Computed values

transition-state theory on r2SCAN+rVV10 gives the etch step (*N)2(*NH)SiCl + HF(g) → (*N)2(*NH)SiF + HCl(g) (HF replacing Cl) on (0001)-oriented β-Si3N4 covered by NH2 and NH species at respective areal densities of 6.0 and 6.0 per nm² (1.50 nm² cell) (remark: this method missed its lab check on barriers) a log10 of the rate constant in s⁻¹ for reaction from the adsorbed state at 25 °C of -16.1, a log10 of the rate constant in s⁻¹ for reaction from the adsorbed state at 250 °C of -3.4 and a log10 of the rate constant in s⁻¹ for reaction from the adsorbed state at 600 °C of 3.4.
HSE06-D3(BJ)//r2SCAN+rVV10 gives the reaction Ga* + 3 F* + 3 C2H6(g) → Ga vacancy + Ga(C2H5)3(g) + 3 HF(g) at a top Ga atom (originally bonded to 5 F) on GaF3(01-12) at its fivefold site (2.01 nm² cell) (remark: r2SCAN+rVV10 missed its lab check on which materials etch) an overall reaction energy per atom removed of 7.12 eV.
DFT-r2SCAN gives InGaZnO4 (space group R3m) doped with 1.4×10²¹ cm⁻³ P on 11.1% of the Ga sites (crystal with Ga and Zn in separate layers, periodic array of neutral dopants, at the undoped r2SCAN lattice, site symmetry m, no spin-orbit coupling) (remark: not checked against measurements; another form is close in energy, and other methods may prefer it) a change in VBM energy due to doping, with the host atom cores as reference of -0.105 eV, a VBM spectral weight of 94 %, a fraction of the valence band edge state on phosphorus of 0.1 %, a doping-induced conduction band edge shift (aligned at the host cores) of -0.189 eV, a Bloch character retained by the conduction band edge of 96 % and a P share of the CB edge of 1.9 %.
B3LYP-D4/C-PCM predicts that the oxidation of the Si–Si bond in the silicon cluster model SiH2(SiH3)-SiH3 by HO2⁻ in aqueous solution (2 further explicit waters, etchant at 1 mol/L, multistep oxidation) (remark: this method missed its lab check) has an increase in Gibbs energy at 25 °C across the pair of points setting the barrier in ωB97M-V of 61.8 kJ/mol.
r2SCAN+rVV10 predicts that wurtzite GaN with 16.7% Mg and 16.7% Si on the cation sublattice ((0001) film at -2% biaxial strain, one quasi-random Ga32Mg8Si8N48 cell, uniform polarization reversal through the layered hexagonal structure) (remark: not checked against measurements) has a ferroelectric switching barrier of 620.6 meV per formula unit, an energy difference between the reversed and initial states at fixed dopant positions of 2.8 meV per formula unit and a P_s along c (ΔP/2) of 143.2 μC/cm².
HSE06 on r2SCAN+rVV10 geometries predicts that a Pca2_1 HfO2 (001) slab in vacuum (6 cation layers) (polar axis c, with 3 H2O taken up on each face per 26 Å² cell, faces named by its polarization as cut) (remark: not checked against measurements; the film left that phase as it relaxed, and what it became depends on the search) has a slab energy in excess of the bulk crystal and free H2O at 0 K, divided by the total area of both surfaces of -0.426 J/m² and an energy with respect to the bulk monoclinic (P21/c) phase and isolated H2O at 0 K of -43.6 meV per cation.
harmonic transition-state theory on rev-vdW-DF2 predicts that the reaction Rh(MeCp)(chd)* + O* → Rh(cyclo[C(CH2)CHCHCHCH])(chd)* + OH* on Rh(100) (chd: 1,3-cyclohexadiene) (remark: this method missed its lab check on barriers; an adsorbed state has a lower form, perhaps behind a barrier) has a 200 °C forward rate constant per site at unit coverages, log10(k/s⁻¹) of 5.4, a 300 °C forward rate constant per site at unit coverages, log10(k/s⁻¹) of 6.5 and a 400 °C forward rate constant per site at unit coverages, log10(k/s⁻¹) of 7.3.
r2SCAN+rVV10 gives the band of the Hf-Cl stretch of Cl bonded to Hf (one mode per cell) at the reacting site after the step La-O-H* + HfCl4 → La-O-HfCl3* + HCl (earlier: LaCp3 binds at O-H and loses Cp as CpH, then H2O replaces the grafted group's Cp with OH, releasing CpH (twice)) on α-cristobalite SiO2(101) with a single-silanol density of 4.9 nm⁻² (1.6 nm² cell) (remark: the product may have lower forms) an average bond length for the stretching mode of 2.364 Å and a Cartesian IFC between the bonded atoms in the bond direction of 12.6 eV/Å².
LAK on r2SCAN geometries predicts that an O atom (bonded to 3 Ga; 2.88 Å from the defect) at an O vacancy (charge 0; the missing O was bonded to 3 Ga; nearest metals Ga at 1.7 Å, Ga at 1.7 Å, Ga at 2.1 Å, Ga at 3.1 Å and Ga at 3.2 Å) in amorphous form of Ga2O3 (remark: such values missed their lab check; a learned potential made the glass; the sign means little, as η is near 1) has a C_Q (e²qQ/h) of ¹⁷O of 3.56 MHz.
PBEsol (partly with r2SCAN force constants) + T-matrix gives a Mg interstitial in GaSb (gallium antimonide) (charge +2) (remark: not checked against measurements; the defect's scattering is probably a little low; a charged defect's resonance can depend on the cell's size; the host's gap nearly or wholly closes in this functional) a lowest phonon scattering resonance frequency (sharp or broad) from phase-shift analysis of 2.5 THz.
r2SCAN+rVV10 predicts that the etch step (*Ge)GeBr3 → *GeBr + GeBr2(g) (GeBr2 leaving; once the site has reacted with 2 HBr) on Ge(100)-(2×1):H with one H per dimer atom (1.28 nm² cell) (remark: the saddle covers only part of the step) has a zero-point contribution to the activation barrier of -0.03 eV.
DFT-r2SCAN gives a Zn atom (bonded to 4 O; 2.90 Å from the defect) at an O vacancy with one H 2.2 Å away (charge -1; as H on metal; the missing O was bonded to 4 Zn; the metals nearest to the vacant site are Zn at 1.6 Å, Zn at 1.6 Å, Zn at 1.9 Å, Zn at 2.3 Å and Zn at 3.4 Å) in amorphous In-Zn oxide (In:Zn = 1:5) (remark: such values missed their lab check; a learned potential made the glass; it may ionize in a larger cell; metals trap two of the electrons, and in HSE06 such forms are almost never as stable as charge +1) a C_Q(⁶⁷Zn) of -16.7 MHz and a quadrupole asymmetry parameter η of 0.65.
DFT-r2SCAN gives cleavage fracture on (111) planes in cubic ZnTe (zinc telluride) (F-43m, #216) (cut between atomic planes 2.65 Å apart, with Zn outermost on one side and Te on the other) (remark: may depend on the slab's thickness) a maximum atomic moment m_max in the large-separation limit of rigid cleavage of 0.11 μ_B.
r2SCAN+rVV10 predicts that one Kr atom in amorphous MgAl2O4 network (at one cell's lowest site, centred 2.12 Å from the nearest atom of the undisturbed glass, closest contact Kr to O 2.61 Å, at rest) (remark: a learned potential made the glass; bonds of the glass change) has a highest harmonic frequency of the guest (host atoms fixed) of 200 cm^-1, a 2nd highest harmonic frequency of the guest (host atoms fixed) of 120 cm^-1 and an ω_harm of the guest (3rd highest mode, fixed host) of 70 cm^-1.
LAK on r2SCAN geometries gives an In atom (with a share of the trapped electrons; neighbours O at 2.08, 2.30, 2.33, 2.39 and 2.41 Å; nearest metal In at 2.92 Å; 2.48 Å from the defect) at interstitial H (charge -1; as a hydroxyl; nearest metals In at 2.5 Å, In at 2.5 Å, In at 2.5 Å, Ga at 2.9 Å and Ga at 3.1 Å) in amorphous indium gallium oxide with an atomic In:Ga ratio of 1:2 (remark: such values missed their lab check, which had only other elements; a learned potential made the glass; metals trap two of the electrons, and in HSE06 such forms are almost never as stable as charge +1; includes a lasting rearrangement of the glass) a ¹¹⁵In quadrupolar coupling constant C_Q of -445 MHz and a quadrupole asymmetry parameter η of 0.29.
DFT-HSE06 predicts that interstitial Pd in Zn4SeS3 (P-43m) (an ordered alloy) (remark: a lower state may be missing; less sure for a partly filled d or f shell; the host's gap may be too narrow; this method missed its lab check) has a (+/0) defect level above the top of the valence band of 0.97 eV and a (+/0) defect level below the bottom of the conduction band of 2.07 eV.
DFT-HSE06 gives a Bi-for-Al substitution in corundum (alumina) (charge +1, spin 1/2, about C3 symmetry, nucleus: O with 3 Al at 1.84 to 1.98 Å and 1 Bi at 2.08 Å, 2.08 Å from the atom with the most spin, mean of 3 alike) a Fermi contact hyperfine coupling a_iso of ¹⁷O of -72.1 MHz, a ¹⁷O anisotropic HFCC A_aniso (A∥ = A_iso + 2A_aniso) of -32.0 MHz, a spin-up minus spin-down electron count in the atom's Voronoi cell of 0.174 electrons, a s-orbital spin population in the atom's PAW sphere of 0.009 electrons and a p-projected spin magnetization within the atom's PAW sphere of 0.156 electrons.
ωB97M-V with measured sublimation enthalpies gives the reaction Ru(cymene)(chd)(g) + 21/2 CH3OH(g) → Ru(s) + 21/2 CO(g) + 16 CH4(g) (chd: 1,3-cyclohexadiene, cymene: p-cymene) (remark: this method missed its lab check) an enthalpy of reaction at 298 K of -4.03 eV.
r2SCAN ΔSCF on r2SCAN+rVV10 geometries gives an N atom (bonded to 2 C and Sn, and to Ga of the surface; one of 2 alike) of intact adsorbed Sn(NMe2)4 on clean GaN(10-10) (coverage 1.01 per nm²) (remark: its lab check passed, but had no case like this) a N 1s BE (vs. E_vac of the adsorbate-free surface, one-point calibration to experiment) of 403.55 eV, a ΔE_B(N 1s) relative to the substrate line of 1.76 eV, a N 1s BE shift from the substrate line (initial-state part only) of 1.01 eV and a ΔBE_final(N 1s) vs. substrate peak of 0.75 eV.
transition-state theory on rev-vdW-DF2//r2SCAN+rVV10 predicts that the reaction O-H* + SnH4 → O-SnH3* + H2 (first ligand exchange) on hydroxylated rutile SnO2(110), with 4.7 terminal OH and 4.7 bridging OH per nm² (1.29 nm² cell) (remark: r2SCAN+rVV10 missed its lab check on barriers; sensitive to the slab's thickness) has a log10 of the reaction rate per free site in s⁻¹ from the gas at 1 Torr and 100 °C of -7.9, a log10 of the reaction rate per free site in s⁻¹ from the gas at 1 Torr and 200 °C of -5.8, a log10 of the reaction rate per free site in s⁻¹ from the gas at 1 Torr and 300 °C of -4.4, a log10 of the reaction rate per free site in s⁻¹ from the gas at 1 Torr and 400 °C of -3.4, a log10 of the rate constant in s⁻¹ from the adsorbed state at 100 °C of -0.6 and a log10 of the rate constant in s⁻¹ from the adsorbed state at 200 °C of 2.0.
HSE06 on r2SCAN geometries gives an added Be atom in organosilicate glass (SiCOH), methyl-to-silicon ratio 2:3 (charge +2, Fermi level at mid-gap, mean over cells' lowest sites) (remark: not checked against measurements; the glass is a bond-switching model) a dissolution energy with respect to a free Be atom of -2.44 eV.
DFT-PBEsol predicts that randomly placed F atoms on C sites in WC (P-6m2) (11.8 per 100 lattice sites, or 24% of the C sites) (remark: many defects may have changed form on relaxing) has a minimum interatomic distance r_min for F-F pairs of 2.16 Å, a closest F···C contact of 2.40 Å, a closest F···W contact of 1.99 Å, a minimum interatomic distance r_min for C-C pairs of 2.66 Å, a closest C···W contact of 1.91 Å and a minimum interatomic distance r_min for W-W pairs of 2.34 Å.
r2SCAN+rVV10 gives the reaction Cd* + 2 F* + CO(g) → Cd vacancy + CdF2(CO)(g) at a top Cd atom (originally bonded to 7 F) on CdF2(111) surface (1.50 nm² cell) (remark: not checked against measurements) an overall reaction energy per atom removed of 4.54 eV.
DFT-r2SCAN gives Ta diffusion via vacancies in tetragonal IrO2 (iridium oxide) (P42/mnm, #136) (on Ir's site, paired with a vacancy of Ir) (remark: not checked against measurements; a lower path may be missing; activation energies built on it missed their lab check) an activation energy for migration in the [001] direction of 5.59 eV, an upper bound on the 3D migration barrier of 5.74 eV and a highest transition-state energy among the impurity hops, referenced to the ground-state impurity–vacancy complex of 3.56 eV.
LAK on r2SCAN geometries gives SiGe (F-43m) with Zn on 6.25% of the Ge sites (1.5×10²¹ cm⁻³) (ordered alloy, periodic array of neutral dopants, at the undoped r2SCAN lattice, no spin-orbit coupling) (remark: not checked against measurements) a cell volume times rms matrix element of the dopant potential between valence states separated by 0.80 Å⁻¹ and lying 0.36 eV from the band edge of 170 eV Å³.
DFT-r2SCAN gives interstitial Mg in the core of the full 60° dislocation of cubic Si (silicon) (Fd-3m, #227) (Burgers vector 1/2⟨110⟩, line along ⟨110⟩, glide plane (111), core structure: glide set, with a 5/7 ring and its core atoms paired along the line, one defect per 15.4 Å of line) a nearest-neighbor distance of Mg at the dislocation core, charge state 0 of 2.56 Å, a Löwdin charge on Mg at the dislocation core in charge state 0 of 1.39 e, a core-centre distance of the minimum-energy site, charge 0 of 2.5 Å and a Voronoi excess volume, before segregation, of its most favourable core site at charge 0 of 3.0 %.
DFT-HSE06 predicts that a Ga-for-Zr substitution paired with a F-for-O substitution in monoclinic zirconia (P21/c, #14) (charge +1, spin 1/2, on the O site with 3 Zr at a mean 2.09 Å, about C1 symmetry, nucleus: Zr with 7 O at 2.03 to 2.30 Å, 2.3 Å from the atom with the most spin) (remark: a lower, rearranged state exists; the isotropic part is numerically unsure by about 3 MHz; the isotropic part lacks core polarization) has an isotropic component of the ⁹¹Zr hyperfine tensor of 8.36 MHz.
LAK on r2SCAN geometries predicts that the O atom (of those within 4 Å) whose 1s level changes most at an O vacancy holding one H (charge +1) in amorphous indium zinc oxide with an atomic In:Zn ratio of 2:1 (remark: such values missed their lab check; a learned potential made the glass; some sites aren't minima in HSE06; some sites include a lasting rearrangement of the glass) has a size of the quadrupole coupling C_Q of ¹⁷O, mean over the 7 sites where it's bonded to 4 In of 2.02 MHz.
r2SCAN with a full core hole gives a random O atom in amorphous indium zinc oxide with an atomic In:Zn ratio of 5:1 (defect-free) (remark: such values missed their lab check; a learned potential made the glass) a mean O K-edge absorption onset over 56 sites (cross-section threshold 0.25 Mb, 1 eV broadening, calibrated to the measured ZnO peak) of 531.47 eV, a minimum O K-edge absorption onset over 56 sites (cross-section threshold 0.25 Mb, 1 eV broadening, calibrated to the measured ZnO peak) of 530.79 eV, a highest O K-edge XAS onset energy among 56 sites (at a cross section of 0.25 Mb, broadened by 1 eV, aligned to the experimental ZnO peak) of 532.02 eV, a 1σ spread in the O K-edge onset energy across 56 sites of 0.28 eV, an average O K-edge XAS onset for the 3 atoms with 2 In and 2 Zn nearest neighbors (σ_abs = 0.25 Mb, 1 eV broadening, calibrated against the measured peak of ZnO) of 531.64 eV and a mean O K-edge NEXAFS onset of the 17 sites having 3 In as bonded neighbours (threshold of 0.25 Mb, spectra broadened by 1 eV and calibrated to the experimental peak of ZnO) of 531.23 eV.
LAK on r2SCAN+rVV10 geometries gives Br-doped γ-InSe (space group R3m), 2% Br on the Se sublattice, 3.4×10²⁰ cm⁻³ (bulk layered crystal, periodic array of neutral dopants, site beside 3 In (in its layer's upper half, along z), at the undoped r2SCAN+rVV10 lattice, site symmetry 3m, no spin-orbit coupling) (remark: not checked against measurements; another form is close in energy, and other methods may prefer it) a penetration of the Fermi level into the rigid conduction band of the undoped host filled with as many electrons of 0.608 eV and a rigid-band density of states at the Fermi level of the undoped host at the same electron concentration of 4e+21 per eV per cm³.
DFT-PBEsol predicts that atomic chlorine adsorbed on the (110) surface of cubic RuAl (ruthenium aluminide) (Pm-3m, #221) (unreconstructed, with the step along [1-11], on the vicinal (5 4 -1) surface with terraces 10.9 Å wide, one Cl per 10.3 Å of step, with Cl at the step, bonded to 1 Ru of the step's foot, 1 Ru of the terrace and 1 Ru of the step's edge) (remark: not checked against measurements) has a relative energy ΔE with respect to the most favorable terrace site of -0.10 eV.
PBEsol ΔSCF on r2SCAN+rVV10 geometries gives an O atom (in CHO2; bonded to C, and to 2 La of the surface; accepting an H bond from O) of the adsorbed product of the step OH* + HCOOH → O2CH* + H2O on hydroxylated hexagonal La2O3(0001), with 10.0 OH per nm² (coverage 0.83 per nm²) (remark: its lab check passed, but had no case like this; one of several forms of this termination; the surface is metastable, as it has a lower form; the substrate's O line converged slowly; the product may have lower forms; a little less sure, as it converged slowly) a ΔE_B(O 1s) relative to the substrate line of 3.57 eV.